{"formula": "layered hexagonal (held flat) Zn0.67Mg0.33O with Al on 8.33% of the cation sites and compensating vacancies on 4.17% of the cation sites", "case": "stress-free, one quasi-random Zn26Mg16Al4O48 cell", "xc": "r²SCAN+rVV10", "remark": "not checked against measurements", "lattice constant a [Å]": 3.410, "lattice constant c [Å]": 4.312}
{"formula": "HfO₂ in the polar orthorhombic Pca2_1 structure with Mg replacing 3.12% of the cations and O vacancies on 1.56% (compensating) and 3.12% (uncompensated) of the O sites", "case": "unstressed, disorder represented by a single Hf₃₁MgO₆₁ quasirandom cell", "xc": "DFT-LDA", "remark": "not checked against measurements", "lattice constant a [Å]": 5.172, "lattice constant b [Å]": 4.969, "lattice constant c [Å]": 4.993}